compound & symmetry & system & method & remark & result \\
\hline
Ga–O bond scission in Ga(OH)₂(H₂O)-OGa(OH)₂(H₂O), a molecular model of Ga₂O₃, via acidic hydrolysis with H₃O⁺ in water & - & extra explicit H2O: 3, etchant: 1 mol/L, reaction type: hydrolysis & ωB97M-V/C-PCM//B3LYP-D4 & this method missed its lab check; the change with temperature is unreliable; the metal has fewer neighbors than in many solids, so may react far more easily than its film; the metal may hold too few waters; ωB97M-V's barriers on metals are below measured ones; forms with a further bridge, which can be much lower, were left out & log10 of the Eyring rate constant per bond (s⁻¹) at 80 °C and 1 M etchant 8.4; log10 of the Eyring rate constant per bond (s⁻¹) at 160 °C and 1 M etchant 7.1 \\
solid Sn(S2CNEt2)2(Me)2 & - & molecular solid crystallizing in C2/c, primitive cell containing 6 formula units & rev-vdW-DF2 & this method missed its lab check on differences between like compounds; melting and decomposition are ignored; this method overstates metal-organics' vapor pressures, on average over tenfold; this functional's sublimation energies depend on the pseudopotentials & decimal logarithm of the saturated vapour pressure in Pa at 25 °C -7.5; decimal logarithm of the saturated vapour pressure in Pa at 150 °C 0.1; decimal logarithm of the saturated vapour pressure in Pa at 200 °C 1.9; decimal logarithm of the saturated vapour pressure in Pa at 250 °C 3.5; solid–vapour equilibrium temperature at 1 Torr 478 K \\
Cr adatom on free-standing single-layer 1H-MoS₂ with a 21.8° tilt boundary of 5- and 7-fold rings containing S-S bonds & - & - & HSE06+rVV10 on r2SCAN+rVV10 geometries & the same calculation in r2SCAN+rVV10 missed its lab check & E_b at the lowest-energy site, relative to the free atom (positive = bound) 4.45 eV; E_TS (through-sheet penetration, free atom = 0) -3.04 eV; ΔE_min (ref. adatom on pristine sheet) -3.24 eV; transition-state energy for passing through the sheet, relative to an adatom on the pristine sheet -1.82 eV \\
gas-phase dissociative electron attachment e⁻ + TiCpMe2 → TiMe2⁻ + Cp & - & - & PBE0-D3(BJ)//ωB97X-D3(BJ) & not checked against measurements & thermochemical threshold E_th(0 K) 3.58 eV \\
Al/Co-terminated CoAl(110) with one Co atom 4.1 Å below the surface replaced by Ru & - & - & rev-vdW-DF2 & - & vertical position of Ru above the clean surface's outermost atoms -4.12 Å; off-center displacement of Ru 0.02 Å; distance between Ru and the closest Al atom 2.49 Å; distance between Ru and the closest Co atom 2.86 Å; Ru Bader charge -2.69 e; maximum host-atom displacement Δr_max 0.06 Å \\
amorphous SiO2 with 4.1 OH per nm² & - & reaction Ru(acac)2(CO)2 → Ru(acac)2(CO)* + CO (Ru(acac)2(CO)2 = bis(acetylacetonato)dicarbonylruthenium) at a full inhibitor layer of (dimethylamino)trimethylsilane (bound by SiMe3(NMe2) + H* → SiC3H9* + C2H7N; 2.8 per nm²), less one molecule per cell,, 1.45 nm² cell & ωB97M-V//r2SCAN+rVV10 & not checked against measurements; one patch of a glass that a learned potential made; the slab has a lower form & ΔE_rxn (separated reactants → adsorbed products) 0.23 eV; net reaction energy with reactants and products at infinite separation 0.40 eV \\
Zr₅Sb₃As & P6₃/mcm, #193 & r²SCAN geometry & r2SCAN with spin–orbit coupling + Boltzmann transport with a constant mean free path & the same calculation in r2SCAN missed its lab check & n_H(295 K) from the magnitude of the mean Hall coefficient 1.60 ×10²² cm⁻³; Hall mobility at 295 K divided by the mean free path in nm 2.02 cm²/(V s) \\
the reaction CHOH* → HCO* + H* on Rh(111) & - & - & rev-vdW-DF2 & not checked against measurements & reaction energy at infinite separation of the adsorbed species -0.52 eV \\